crystal; space group; system; method; result; experimental value
Al2In3P5; Cm; -; DFT (PBEsol); "a-axis lattice constant 6.989 angstrom; unit-cell parameter b 4.047 angstrom; c 16.66 angstrom; ρ 3.937 g/cc; nearest-neighbor distance averaged over all atoms 2.442 angstrom; mean nearest-neighbour (NN) distance of indium for a coordination number of 4 2.515 angstrom"; -
Ti4CN3; P4/mmm; -; DFT (PBE); "a-axis lattice constant 3.017 angstrom; c 8.539 angstrom"; -
Cd4SeTe3; Pmm2; Cl_{Se}, site fraction 1/4; DFT (r2SCAN); "a-axis lattice constant 4.607 angstrom; unit-cell parameter b 9.178 angstrom; c 6.445 angstrom; mean dopant–neighbour distance over the 4 closest atoms 2.857 angstrom; atomic volume change ΔΩ/Ω0 1.492 %"; -
Al2Zn; P-3m1; biaxial ε∥ = -3% in (0001) ∥ {111}_cubic; DFT (PBE); "a-axis lattice constant 2.741 angstrom; c 7.155 angstrom"; -
Co2NiSi6; C2/m; Ge_{Si} (next to 4 Co), site fraction 1/24; DFT (PBEsol); "a-axis lattice constant 5.341 angstrom; unit-cell parameter b 5.335 angstrom; c 8.433 angstrom; mean dopant–neighbour distance over the 4 closest atoms 2.351 angstrom; atomic volume change ΔΩ/Ω0 0.619 %"; -
Al2AsSb; P-4m2; Te_{As}, site fraction 1/8; DFT (PBEsol); "a-axis lattice constant 4.228 angstrom; c 5.877 angstrom; mean dopant–neighbour distance over the 4 closest atoms 2.746 angstrom; atomic volume change ΔΩ/Ω0 1.427 %"; -
Ba3SrNb2O9; P-3m1; La substituting for Ba (12-fold site), 1 in 6; DFT (PBEsol); "a-axis lattice constant 5.878 angstrom; c 7.683 angstrom; mean dopant–neighbour distance over the 12 closest atoms 2.844 angstrom; atomic volume change ΔΩ/Ω0 -1.220 %"; -
A-Ce2O3; -; -; DFT (PBEsol); "a-axis lattice constant 3.789 angstrom; c 5.933 angstrom"; a = 3.891, c = 6.059 Å (hexagonal)